{"formula": "cobalt silicide (Co₃Si)", "sg": "P6₃/mmc", "case": "Ag_Si center, 1 in every 6 substituted", "xc": "DFT-HSE06", "remark": "doubtful: it includes the strain energy of another functional's geometry", "ΔE_sub [eV]": -8.18}
{"formula": "(010)-oriented SrH₂PbO₂Br₂ surface", "sg": "Cm", "case": "10.1 Å slab", "xc": "sX-LDA", "calculated band gap Eg [eV]": 3.87}
{"formula": "(101)-oriented intermetallic ZrPd₅Zn₄ surface", "sg": "P4/mmm", "case": "11.8 Å slab", "xc": "DFT-r2SCAN", "average nearest-neighbor distance [angstrom]": 2.600, "slab thickness d between the centres of the outermost atoms [angstrom]": 11.30, "smallest interatomic separation [angstrom]": 2.524}
{"formula": "GeSiCSn", "sg": "Cm", "case": "In_Ge center (site 1 of 3), 1 in every 6 substituted", "xc": "optB86b-vdW", "density of electronic states g(E) within roughly 0.4 eV on either side of the Fermi level [states/eV per atom]": 0.129}
{"formula": "cadmium mercury zinc telluride (Cd₃HgZn₃Te₇)", "sg": "R3m", "case": "Al_Zn center (site 1 of 3), 1 in every 9 substituted", "xc": "r²SCAN+rVV10", "remark": "doubtful: it includes the strain energy of another functional's geometry", "ΔE_sub [eV]": 1.02}
{"formula": "(100)-oriented intermetallic CrRh₂Co surface", "sg": "I4/mmm", "case": "3.7 Å slab", "xc": "DFT-HSE06", "total magnetic moment per atom [μB per atom]": 2.01}
{"formula": "MgSi2O5", "sg": "Cmcm", "case": "(001) surface, 19.2 Å film", "xc": "HSE12s", "CBM depth below vacuum [eV]": 3.12}
{"formula": "intermetallic FeCo₄", "sg": "P6̄m2", "xc": "optPBE-vdW", "density of electronic states g(E) within roughly 0.4 eV on either side of the Fermi level [states/eV per atom]": 1.364, "spin polarisation near the Fermi level [%]": -9.78, "maximum local spin moment [μ_B]": 1.571}
{"formula": "potassium bismuth telluride (KBiTe₂)", "sg": "R3̄m", "case": "(101̄0)-oriented surface, 6.5 Å slab", "xc": "DFT-PBEsol", "remark": "doubtful: the k-mesh, or the interpolation on it, may be too coarse", "vacuum work function [eV]": 3.47}
{"formula": "thortveitite-type Sc₂Si₂O₇", "case": "Rh_Sc center, 1 in every 8 substituted", "xc": "PET-OMat-S (machine-learned potential)", "ΔE_sub [eV]": 8.38}
{"formula": "Pt₅S₃Se₆Te", "sg": "P3m1", "xc": "GFN1-xTB (tight binding)", "density of electronic states g(E) within roughly 0.4 eV on either side of the Fermi level [states/eV per atom]": 0.296}
{"formula": "(101)-oriented Ga₂HgPo₄ surface", "sg": "I4̄2m", "case": "16.5 Å slab", "xc": "HISS+SOC", "calculated band gap Eg [eV]": 0.41}
{"formula": "lanthanum tungsten nitride (La₂WN₄)", "sg": "Fddd", "case": "(010)-oriented surface, 10.6 Å slab", "xc": "DFT-HSE06", "average nearest-neighbor distance [angstrom]": 2.010, "slab thickness d between the centres of the outermost atoms [angstrom]": 9.842, "smallest interatomic separation [angstrom]": 1.844}
{"formula": "intermetallic Mg₂FeCu₇In₂", "sg": "P2₁", "case": "mid pair", "xc": "r²SCAN+rVV10", "density of electronic states g(E) within roughly 0.4 eV on either side of the Fermi level [states/eV per atom]": 0.418, "spin polarisation near the Fermi level [%]": -8.68, "total spin moment ms of the cell [μ_B]": 5.92, "maximum local spin moment [μ_B]": 3.027}
{"formula": "rubidium palladium fluoride (Rb₂PdF₆)", "sg": "Fm3̄m", "xc": "rev-vdW-DF2", "remark": "doubtful: it includes the strain energy of another functional's geometry", "formation enthalpy [eV atom⁻¹]": -2.19}
{"formula": "lanthanum nickel tin phosphide (LaNi₂SnP)", "sg": "P4/nmm", "case": "(100)-oriented surface, 4.3 Å slab", "xc": "DFT-r2SCAN", "remark": "doubtful", "density of electronic states g(E) within roughly 0.2 eV on either side of the Fermi level [states/eV per atom]": 0.778}